We ran rev-vdW-DF2 on the (100) surface of Cu2GeTe3 [Imm2] (4.3 Å film) and found that its ionization potential (IP) is 4.56 eV.